Computed values

Within BLYP, MgPb2SnSeS3 [Pm] (remark: doubtful: this method may have relaxed the cell to another structure than the given one) is found to have an enthalpy of mixing ΔH_mix from the P2/m end members MgPb2SnS4 and MgPb2SnSe4 of -9.74 meV atom⁻¹.